Calculated properties

* Br1 Hf2 I1 N2 (#25): rev-vdW-DF2 volume 22.4 Å³/atom